Calculated properties

Compound	System	Method	Remark	Result
gaseous PCl2(OSiMe3)	name: dichloro(trimethylsiloxy)phosphine	binary-encounter-Bethe (BEB) theory on Hartree-Fock orbitals with an ωB97M-V threshold	not checked against measurements	total electron-impact ionization cross section Q_ion(10 eV) 0.0321 Å²; total electron-impact ionization cross section Q_ion(12 eV) 0.362 Å²; total electron-impact ionization cross section Q_ion(15 eV) 2.07 Å²; total electron-impact ionization cross section Q_ion(20 eV) 6.97 Å²; total electron-impact ionization cross section Q_ion(30 eV) 14.1 Å²; total electron-impact ionization cross section Q_ion(50 eV) 20.1 Å²
gas-phase reaction InCl2(Me-amd) → InCl(Me-amd) + Cl	Me-amd: N,N'-dimethylacetamidinato	a collision-limit estimate on r²SCAN-D4//PBE0-D3(BJ)	not checked against measurements	log₁₀ of the upper-bound high-pressure-limit rate coefficient in s⁻¹ at 200 °C -25.7; log₁₀ of the upper-bound high-pressure-limit rate coefficient in s⁻¹ at 300 °C -18.3; log₁₀ of the upper-bound high-pressure-limit rate coefficient in s⁻¹ at 400 °C -13.0
aqueous half-reaction [Ru(C5H7O2)(H2O)4]²⁺ + e⁻ ⇌ [Ru(C5H7O2)(H2O)4]⁺	ligand, in any protonation state: acetylacetonate	r²SCAN-D4/SMD//B3LYP-D4 with 12 explicit outer waters	the method's mean absolute error on like measurements is 0.30 V	E°_red (vs. SHE) -0.31 V
CrB-type zirconium monosilicide	structure optimized with r2SCAN, axes chosen so that b > a > c	hybrid DFT (HSE06)	-	Fermi velocity averaged over the Fermi surface 7.18 ×10⁵ m/s
intact Si–Si bond close to the Si4O5N2/Si(001) interface	1.0 Å into the Si from interface 1, total charge 0, reaction: Si-Si + NH3 → Si-NH2 + H-Si	RPBE	one path at one site in one model; not checked against measurements	energy barrier from the initial state to the transition state 2.39 eV; barrier height for the reverse reaction 1.48 eV; reaction energy 0.91 eV
the reaction Si(CH3)(OH)* → CH3* + SiOH* on Ru(0001)	-	harmonic transition-state theory on r²SCAN+rVV10//rev-vdW-DF2	the same calculation in rev-vdW-DF2 missed its lab check on barriers	log10 kf(200 °C) in s⁻¹ 9.4; log10 kf(300 °C) in s⁻¹ 10.1; log10 kf(400 °C) in s⁻¹ 10.5; log10 of the reverse rate coefficient in s⁻¹ per surface site at 300 °C, for unit coverages of the reacting species 5.6
Bi adsorbed on free-standing monolayer 1T-SnS2	-	rev-vdW-DF2	a further charge may be stable	favored charge state with the Fermi energy at the gap centre 1 e
scission of surface-bound Si(CH3)2(CHCH2) into surface-bound Si(CH3)2 and CH2CH on the Al termination of θ-CuAl2(001)	-	r²SCAN+rVV10//rev-vdW-DF2	not checked against measurements	ΔE_rxn (species adsorbed separately) -0.32 eV